Calculated properties

Q: What does rev-vdW-DF2//r2SCAN+rVV10 give for the reaction O-H* + Mo(cht)(CO)3 → O-Mo(CO)3(cht·H)* (Mo(cht)(CO)3 = tricarbonyl(cycloheptatriene)molybdenum) on Mo native oxide, modeled as a-MoO<sub>3</sub> with 4.1 OH/nm² (supercell area of 1.46 nm²) (remark: r2SCAN+rVV10 missed its lab check on barriers; its electronic state is in doubt; one patch of a glass that a learned potential made)?
A: The energy of the transition state with respect to the separated reactants is 1.06 eV.

Task: estimate the optB88-vdW//r2SCAN+rVV10 result for the reaction Ru(tmm)(CO)3 → C7H5O3Ru* + H* (by C-H scission; Ru(tmm)(CO)3 = tricarbonyl(trimethylenemethane)ruthenium) at a full inhibitor layer of benzaldehyde (bound by benzaldehyde → C7H5O* + ½ H2; 2.5 per nm²), less one molecule per cell, on bare Ru(0001) (1.57 nm² cell) (remark: not checked against measurements).
Answer: energy of the transition state with respect to the separated reactants -0.03 eV, activation energy E<sub>a</sub> referenced to the adsorbed state 0.83 eV, inhibitor-induced shift in transition-state energy (inhibited minus uninhibited surface, each at its best site) 2.69 eV and reaction energy to the adsorbed products, relative to the separated reactants -0.41 eV

Task: estimate the r2SCAN+rVV10 result for the reaction Ru(dmbd)(CO)3 → Ru(dmbd)(CO)2* + CO* (Ru(dmbd)(CO)3 = tricarbonyl(2,3-dimethylbutadiene)ruthenium) at a full inhibitor layer of pyridine (bound by pyridine → C5H4N* + ½ H2; 4.7 per nm²) on bare Cu(111) (1.48 nm² cell) (remark: not checked against measurements; from a constrained structure, not a true saddle).
Answer: energy of the transition state with respect to the separated reactants 2.96 eV and activation energy E<sub>a</sub> referenced to the adsorbed state 3.48 eV

Q: What does optB88-vdW//r2SCAN+rVV10 give for the reaction O-[C3H9Si]* + MoO2Cl2 → O-MoO2Cl* + [C3H9Si]Cl at a full inhibitor layer of (diethylamino)trimethylsilane (bound by SiMe3(NEt2) + H* → SiC3H9* + C4H11N; 2.8 per nm²), less one molecule per cell, on amorphous SiO<sub>2</sub> with 4.1×10¹⁴ OH/cm² (supercell area of 1.45 nm²) (remark: not checked against measurements; one patch of a glass that a learned potential made; the slab has a lower form)?
A: The energy of the transition state with respect to the separated reactants is 0.89 eV, the activation energy E<sub>a</sub> referenced to the adsorbed state is 1.51 eV, the reaction energy to the adsorbed products, relative to the separated reactants is -0.43 eV and the reaction energy to the fully separated products, referenced to the separated reactants is 0.43 eV.